Simulation summary

formula, space group, case, method, remark, substitution energy [eV]
Hf3Ta4NbC8, No. 10, "P_C defect (next to 3 Hf, 1 Nb and 2 Ta), 1 in 16", PET-OMat-S (machine-learned potential), -, 1.58
TaCoCuAl, No. 99, "Au_Co defect, 1 in 8", WC, doubtful: it includes the strain energy of another functional's geometry, 1.06
Mn2Cl2BrI, Cm, "In substituting for Mn (next to 3 Br and 3 Cl), 1 in 8", r2SCAN+rVV10, -, 1.69
Fe3Ge, Fm-3m, "Ni substituting for Fe (next to 4 Fe and 4 Ge), 1 in 24", r2SCAN+rVV10, -, -0.65
rhombohedral BaBiO3, R-3, "Sn substituting for Bi (site 1 of 2), 1 in 6", GGA-PBEsol, -, -1.77
CrPd3Au2, No. 10, "Ag_Pd defect (next to 6 Au, 2 Cr and 4 Pd), 1 in 12", GGA-PBEsol, -, 0.21
TiMnO4, No. 14, "N_O defect (next to 1 Mn and 2 Ti), 1 in 24", HSE, -, 4.54
Y2IrPt3Al4, No. 115, "La_Y defect, 1 in 8", HSE, -, 0.15
CrRh2Sn, No. 123, "Ru_Rh defect, 1 in 16", r²SCAN, -, 0.69
CdHg2Te3, No. 6, "Ga_Hg defect (site 3 of 4), 1 in 8", HSE, -, 0.43
delafossite PdCoO2, R-3m, "Nb substituting for Co, 1 in 7", r²SCAN, -, -2.28
CdI2-type hafnium(IV) telluride, -, "Sb_Hf defect, 1 in 9", N12, doubtful: it includes the strain energy of another functional's geometry, 2.59
C54 RuAl2, -, "Pb_Al defect, 1 in 32", DFT-LDA, doubtful: it includes the strain energy of another functional's geometry, 3.32
kesterite CZGeS, No. 82, "Ta_Ge defect, 1 in 4", DFT-LDA, doubtful: it includes the strain energy of another functional's geometry, -0.35
Sc5HfN6, C2/m, "Mo substituting for Sc (site 1 of 3), 1 in 15", HSE, doubtful: it includes the strain energy of another functional's geometry, 3.65
SnSi5C3Ge3, No. 25, "P_C defect (site 1 of 3), 1 in 12", r²SCAN, -, -0.73
La2PdCu3Sn4, C222, "Al substituting for Sn (site 2 of 3), 1 in 12", HSE, doubtful: it includes the strain energy of another functional's geometry, -0.01
XA-type Fe2CoSi, -, "Ni_Co defect, 1 in 8", r²SCAN, -, -0.14
CdHg2Zn3S6, No. 156, "Bi_Zn defect (site 1 of 3), 1 in 12", optB88-vdW, doubtful: it includes the strain energy of another functional's geometry, 2.55
Ni3CuS8, No. 148, "Zn_Ni defect, 1 in 6", GGA-PBEsol, -, 0.02
Ni3Au4, I4/mmm, "Pd substituting for Au (13-fold site), 1 in 20", PET-OMat-S (machine-learned potential), -, -0.20
In3Ga2N5, No. 119, "Cd_In defect (site 2 of 2), 1 in 15", HSE, doubtful: it includes the strain energy of another functional's geometry, 2.76
θ-manganese mononitride, -, "Ni_Mn defect, 1 in 16", MACE-MPA-0 (machine-learned potential), -, 1.56
L12 titanium trialuminide, No. 221, "Cd_Ti defect, 1 in 8", r²SCAN, -, 2.95
zinc-blende aluminum monophosphide, No. 216, "vanadium replacing aluminum, 1 in 27", r2SCAN+D3(BJ), -, 1.28
chalcopyrite-type zinc tin antimonide, -, "Hf_Zn defect, 1 in 8", HSE, doubtful: it includes the strain energy of another functional's geometry, 1.79
Ti2Sn, No. 194, "Ca_Sn defect, 1 in 12", r2SCAN+SOC, doubtful: it includes the strain energy of another functional's geometry, 3.68
BiTe2, No. 12, "S_Te defect (site 3 of 4), 1 in 24", PBEsol+D3, doubtful: it includes the strain energy of another functional's geometry, -0.28
Pd8AuSn6, R-3, "Zn substituting for Pd (12-fold site), 1 in 16", GGA-PBEsol, -, -0.26
lead sulphide, No. 11, "Sn_Pb defect (6-fold site), 1 in 16", r2SCAN+rVV10, -, 0.31
Hf3ZrS7Te, No. 156, "P_S defect (site 4 of 7), 1 in 28", rVV10, -, 2.61
zeta′-Au5Sn, -, "Bi_Sn defect, 1 in 4", HSE, -, 0.57